Computed values

Ir4S3OCl4 (P3m1) by r²SCAN+D3(BJ) → hole conductivity effective mass (directional harmonic mean) 1.576 m₀, largest normal-mode wavenumber at the simulation cell's Brillouin-zone center 506.9 cm⁻¹
TeP2O6F2 (P-3) by rVV10 → hole conductivity effective mass (directional harmonic mean) 3.074 m₀, G_Hill 16.15 GPa, Young's modulus (Voigt–Reuss–Hill average) 39.66 GPa, elastic constant C11 59.05 GPa, elastic constant C12 7.07 GPa
AlGa₂InSb₃As (P1) by HISS → hole conductivity effective mass (directional harmonic mean) 0.149 m₀, G_Hill 37.05 GPa, Young's modulus (Voigt–Reuss–Hill average) 92.35 GPa, largest normal-mode wavenumber at the simulation cell's Brillouin-zone center 334.1 cm⁻¹, enthalpy of mixing ΔH_mix from the Cm end members In₃AlSb₃As and Ga₃AlSb₃As 6.486 meV/atom, Poisson's ratio (Hill) 0.246
RhLiSSe (R3m) by r2SCAN → hole conductivity effective mass (directional harmonic mean) 1.558 m₀
SrH₄O₂BrCl (Cm) by HSEsol (remark: doubtful) → hole conductivity effective mass (directional harmonic mean) 2.515 m₀
Mo2S3Te (Pm) by optPBE-vdW → hole conductivity effective mass (directional harmonic mean) 1.107 m₀
BeRbK₃P₂ (R3m) by PBEsol (remark: doubtful) → hole conductivity effective mass (directional harmonic mean) 2.759 m₀
LiYSeTe (P3m1) by r²SCAN+rVV10 → hole conductivity effective mass (directional harmonic mean) 0.388 m₀
Ga₄Ba₃O₉ (R-3m) by SCAN+rVV10 (remark: doubtful) → hole conductivity effective mass (directional harmonic mean) 1.512 m₀
NbLaSe₄ (C2/c) by mTASK → hole conductivity effective mass (directional harmonic mean) 0.330 m₀
PbOsNbLi (F-43m) by mBEEF → hole conductivity effective mass (directional harmonic mean) 0.466 m₀
Cd4HgSTe4 (R3m) by r2SCAN → hole conductivity effective mass (directional harmonic mean) 0.140 m₀